HSE06 gives Sr$_{2}$PtH$_{4}$ (I4/mmm, tetragonal) (+1% (001) biaxial strain) a cell parameter a of 3.875 Å, a c-axis lattice parameter of 13.97 Å, a ρ of 5.926 g/cm3, a mean NN distance of 2.096 Å, a minimum distance from Sr to its nearest neighbors of 2.429 Å and a longest Sr bond length in the first coordination shell of 2.766 Å.
r2SCAN predicts that In3BN4 (P-43m) (at 6 GPa) has a cell parameter a of 4.592 Å, a ρ of 7.052 g/cm3, a mean NN distance of 1.816 Å, a minimum distance from B to its nearest neighbors of 1.623 Å, a longest B bond length in the first coordination shell of 1.623 Å and a volumetric strain of -3.125 %.
As measured, BaO (cubic, Fm-3m) has a density of 5.992 g/cm³ (single crystal, 298 K). HSE06 gives NiAs-type baria (P6$_{3}$/mmc, hexagonal) a cell parameter a of 3.782 Å, a c-axis lattice parameter of 6.595 Å, a ρ of 6.234 g/cm3, a mean NN distance of 2.736 Å, a minimum distance from O to its nearest neighbors of 2.736 Å and a longest O bond length in the first coordination shell of 2.736 Å.
r2SCAN predicts that Pd$_{5}$Zn (C2/m, monoclinic) has a cell parameter a of 4.762 Å, a b lattice parameter of 8.248 Å, a c-axis lattice parameter of 4.754 Å, a ρ of 11.29 g/cm3, a mean NN distance of 2.729 Å and a Zn–neighbour distance averaged over the 12 closest atoms of 2.743 Å.